Computed values

| Compound | System | Theory | Remark | Log10 of the uptake rate on TiN(100) over that on HfO2 (150 °C) | Log10 of the uptake rate on TiN(100) over that on HfO2 (250 °C) | Log10 of the uptake rate on TiN(100) over that on HfO2 (350 °C) |
|---|---|---|---|---|---|---|
| clean TiN(100) vs. a-HfO₂ with 6.7 OH/nm² | initial uptake of TiCl4 with no inhibitor, precursor at 10 Pa | transition-state theory on r2SCAN+rVV10 (no better than guessing on published processes) | this method missed its lab check on sticking probabilities; first steps on ideal surfaces, not a film's selectivity; one patch of a glass that a learned potential made; this approach missed its lab check on selectivity; uptake on HfO2 may be too high; uptake on TiN(100) may be too high | 0.0 | 0.0 | 0.0 |